{"compound": "Cu2InBSe4", "space_group": "I-42m", "method": "r²SCANh", "computed E_g^dir [eV]": 0.76, "computed electronic band gap E_g with SOC included [eV]": 0.70, "mass density [g/cc]": 5.81, "decomposition energy (negative if stable) [meV per atom]": 27}
{"compound": "GeSe2", "space_group": "I-42d", "method": "r²SCAN", "conduction-band effective mass [mₑ]": 0.93}